Calculated properties

O vacancy decorated with 2 H atoms near the (001) interface of monoclinic HfO₂ on amorphous SiO₂, distance to interface 1 = 0.2 Å, in m-HfO₂; TASK (remark: one site in one model; the same calculation in HSE06 missed its lab check); transition level above valence band of monoclinic HfO2 (0/-2): 4.71 eV